DFT results

CsCl-type RuAl, Cu substitutional on Al (Cu<sub>Al</sub>), substitution level 1/16 by GGA-PBEsol → substitution energy 2.22 eV